Calculated properties

With r²SCAN+U, we obtain for FeF3 (Pm-3m) a nearest neighbours (Fe–F) of 1.93 Å.